Computed values

Formula	Symmetry	System	Functional	Theoretical band gap [eV]
NiSi2	Fm-3m	+1% biaxial strain in the (001) plane	WC	0.00